Calculations on cadmium chromium sulfide (CdCr5S8) (I-4m2) with r²SCAN yield an average volume per atom of 19 Å^3/atom.
Calculations on Cu2SiP2 (I-42d) with HSEsol yield a ρ_calc of 4.66 g cm⁻³ and an energy relative to the most stable decomposition products of 16 meV/atom.
With r²SCAN, we obtain for lithium manganese hydride (LiMnH2) (P4/mmm) a formation energy per atom of -0.1 eV/atom.
With r²SCAN, we obtain for LuAgF4 (P-6) a calculated band-gap energy of 3.0 eV.
With HSE, we obtain for copper beryllium sulfide (Cu2BeS2) (I-42d) a net magnetization of 0.0 Bohr magnetons per atom.
With r²SCAN, we obtain for lithium mercury oxide (LiHgO) (R-3m) a ρ_calc of 8.29 g cm⁻³, an energy relative to the most stable decomposition products of 70 meV/atom and an energy of cohesion of 2.78 eV/atom.